Hf2Si3C3Sn2 (R3m), on the lattice of Ge2Si3C3Sn2
functional: LDA
density of states within about 0.2 eV of the Fermi level: 0.273 states/eV per atom